First-principles data

In2AlN3 (No. 156)
functional: r²SCAN
lattice constant a: 3.390 Å
lattice constant c: 16.69 Å

beta-BiTaO4, point defect Pt_Bi (site 2 of 2), 1 of 4 replaced
functional: HSE
lattice constant a: 5.628 Å
lattice constant b: 7.796 Å
lattice constant c: 7.795 Å
mean distance from the doped site to its 7 nearest neighbours: 2.438 Å
change in volume per atom: 1.974 %

Cd2SnSiAs4 (No. 82), point defect Ga_Sn, 1 of 4 replaced
functional: r²SCAN
lattice constant a: 5.990 Å
lattice constant c: 11.47 Å
mean distance from the doped site to its 4 nearest neighbours: 2.467 Å
change in volume per atom: -1.497 %

W2TiSi2C5 (R3m)
functional: r²SCAN
lattice constant a: 3.150 Å
lattice constant c: 41.49 Å

HfZr6N7 (No. 139), point defect C_N (site 1 of 4), 14.3% C substitution
functional: r²SCAN
lattice constant a: 3.249 Å
lattice constant c: 32.18 Å
mean distance from the doped site to its 6 nearest neighbours: 2.292 Å
change in volume per atom: 1.201 %

bcc Fe (No. 229)
functional: r²SCAN
lattice constant a: 2.864 Å
lab value: a = 2.866 Å (bcc, polycrystal, 298 K, high-purity vacuum-melted iron)

B3 BeTe, point defect Cr_Be, 1 of 27 replaced
functional: r²SCAN
lattice constant a: 5.683 Å
mean distance from the doped site to its 4 nearest neighbours: 2.640 Å
change in volume per atom: 1.295 %

Ca2CuO3 (No. 71), point defect Br_O (next to 1 Cu), 1 of 15 replaced
functional: r²SCAN
lattice constant a: 3.292 Å
lattice constant b: 3.858 Å
lattice constant c: 12.41 Å
mean distance from the doped site to its nearest neighbour: 2.350 Å
change in volume per atom: 5.986 %

Mg3AlPb11S15 (No. 8)
functional: GGA-PBEsol
lattice constant a: 6.985 Å
lattice constant b: 11.93 Å
lattice constant c: 16.96 Å

Rh2CoSb (I4/mmm), Ni substituting for Co, 1 in 8
functional: r²SCAN
lattice constant a: 4.023 Å
lattice constant c: 7.195 Å
mean distance from the doped site to its 12 nearest neighbours: 2.742 Å
change in volume per atom: -0.063 %

Ga2AlNP2 (No. 156), point defect Si_Al (next to 4 P), 1 of 6 replaced
functional: r²SCAN
lattice constant a: 3.645 Å
lattice constant c: 17.95 Å
mean distance from the doped site to its 4 nearest neighbours: 2.233 Å
change in volume per atom: 0.070 %

ZrTaW2C4 (No. 11)
functional: r²SCAN
lattice constant a: 6.289 Å
lattice constant b: 3.136 Å
lattice constant c: 9.520 Å
density: 12.77 g/cm³
mean distance to the nearest neighbour: 2.181 Å
β of the conventional cell: 107.6 °

Ni3In2Se2 (R-3m), Fe substituting for Ni, 1 in 12
functional: r²SCAN
lattice constant a: 5.449 Å
lattice constant c: 14.20 Å
mean distance from the doped site to its 2 nearest neighbours: 2.329 Å
change in volume per atom: 1.071 %

Hg2NbF6 (No. 162)
functional: r²SCAN
lattice constant a: 4.981 Å
lattice constant c: 7.000 Å
density: 6.714 g/cm³
mean distance to the nearest neighbour: 2.122 Å
shortest distance between two atoms: 1.906 Å

GaAlN2 (No. 156), point defect Si_N (site 7 of 8), 4.17% Si substitution
functional: r²SCAN
lattice constant a: 3.171 Å
lattice constant c: 20.70 Å
mean distance from the doped site to its 4 nearest neighbours: 2.242 Å
change in volume per atom: 3.242 %

In7PAs6 (No. 1)
functional: r²SCAN
lattice constant a: 4.301 Å
lattice constant b: 7.444 Å
lattice constant c: 12.88 Å

Zr3Cu4Si4 (No. 12)
functional: r²SCAN
lattice constant a: 7.481 Å
lattice constant b: 13.06 Å
lattice constant c: 3.929 Å

roquesite (CuInS2), point defect Rh_Cu, 1 of 8 replaced
functional: r²SCAN
lattice constant a: 5.555 Å
lattice constant c: 11.11 Å
mean distance from the doped site to its 4 nearest neighbours: 2.369 Å
change in volume per atom: 0.980 %

Sc2Mn3Ge (P63/mmc)
functional: GGA-PBEsol
lattice constant a: 4.893 Å
lattice constant c: 8.093 Å
density: 6.479 g/cm³
mean distance to the nearest neighbour: 2.509 Å
shortest distance between two atoms: 2.270 Å

Cd3Zn5S5Se3 (No. 6), point defect Mg_Zn (site 3 of 5), 1 of 10 replaced
functional: r²SCAN
lattice constant a: 6.959 Å
lattice constant b: 4.009 Å
lattice constant c: 13.42 Å
mean distance from the doped site to its 4 nearest neighbours: 2.473 Å
change in volume per atom: 0.908 %

antifluorite Mg2C, point defect Ga_Mg, 1 of 16 replaced
functional: r²SCAN
lattice constant a: 5.396 Å
mean distance from the doped site to its 4 nearest neighbours: 2.291 Å
change in volume per atom: -1.015 %

Ba2UCu2Se5 (No. 12)
functional: GGA-PBEsol
lattice constant a: 13.93 Å
lattice constant b: 4.155 Å
lattice constant c: 9.549 Å

W3S4Se2 (No. 38)
functional: rev-vdW-DF2
lattice constant a: 19.53 Å
lattice constant b: 3.212 Å
lattice constant c: 5.561 Å
density: 7.975 g/cm³
mean distance to the nearest neighbour: 2.460 Å
mean distance from Se to its 3 nearest neighbours: 2.530 Å

Hf6Fe5Rh (No. 12), point defect Co_Fe (site 2 of 3), 1 of 10 replaced
functional: GGA-PBEsol
lattice constant a: 7.667 Å
lattice constant b: 13.24 Å
lattice constant c: 4.419 Å
mean distance from the doped site to its 8 nearest neighbours: 2.697 Å
change in volume per atom: 0.248 %

Ga3BP4 (No. 115), point defect Cd_Ga (site 2 of 2), 1 of 12 replaced
functional: r²SCAN
lattice constant a: 3.661 Å
lattice constant c: 10.82 Å
mean distance from the doped site to its 4 nearest neighbours: 2.472 Å
change in volume per atom: 1.128 %

HfSiC2 (P-4m2)
functional: r²SCAN
lattice constant a: 3.299 Å
lattice constant c: 4.801 Å

Ti3Zn3N (Fd-3m), Sn substituting for Ti, 1 in 12
functional: r²SCAN
lattice constant a: 11.48 Å
mean distance from the doped site to its 2 nearest neighbours: 2.398 Å
change in volume per atom: 2.143 %

Co6GaAl5 (No. 65)
functional: r²SCAN
lattice constant a: 3.998 Å
lattice constant b: 11.99 Å
lattice constant c: 5.652 Å
density: 6.842 g/cm³
mean distance to the nearest neighbour: 2.443 Å
shortest distance between two atoms: 2.439 Å

h-GaTe, point defect Pb_Te, 1 of 16 replaced
functional: r2SCAN+D3(BJ)
lattice constant a: 4.059 Å
mean distance from the doped site to its 3 nearest neighbours: 2.832 Å
change in volume per atom: -0.670 %

Hf2TiV2N5 (R3m), O substituting for N (site 1 of 5), 1 in 20
functional: GGA-PBEsol
lattice constant a: 3.061 Å
lattice constant c: 36.53 Å
mean distance from the doped site to its 6 nearest neighbours: 2.261 Å
change in volume per atom: 0.420 %

BaAs2Te2Se6 (No. 2)
functional: HSE
lattice constant a: 5.784 Å
lattice constant b: 7.340 Å
lattice constant c: 8.713 Å
density: 4.796 g/cm³
mean distance to the nearest neighbour: 2.531 Å
shortest distance between two atoms: 2.371 Å

Sc3Si5 (No. 157)
functional: r²SCAN
lattice constant a: 6.300 Å
lattice constant c: 3.885 Å